DFT results

Task: estimate the RPBE result for Mg/Rh(100), single adatom at a close-packed step.
Answer: adsorption energy difference between the foot of the step and the terrace (step minus terrace, negative if the step is favored) -0.386 eV

Task: estimate the PBEsol result for a single Nb adatom at a close-packed step of V(110).
Answer: adsorption energy difference between the foot of the step and the terrace (step minus terrace, negative if the step is favored) -1.178 eV

Task: estimate the RPBE result for Zr/Ta(110), single adatom at a close-packed step.
Answer: adsorption energy difference between the foot of the step and the terrace (step minus terrace, negative if the step is favored) -1.113 eV

Task: estimate the PBEsol result for a single Sn adatom at a close-packed step of Ir(100).
Answer: adsorption energy difference between the foot of the step and the terrace (step minus terrace, negative if the step is favored) -0.183 eV

Task: estimate the RPBE result for an isolated Au adatom at the B-type step (triangular microfacet) on Re(0001).
Answer: adsorption energy difference between the foot of the step and the terrace (step minus terrace, negative if the step is favored) -0.251 eV

Task: estimate the r²SCAN+rVV10 result for a single Nb atom adsorbed at an A-type, square-microfaceted step of Ru(0001) (remark: the slab's magnetism may be an artefact).
Answer: adsorption energy difference between the foot of the step and the terrace (step minus terrace, negative if the step is favored) -1.160 eV